According to r²SCAN, intermetallic BaNiIr<sub>2</sub> (#160) has a calculated band gap of 0.00 eV.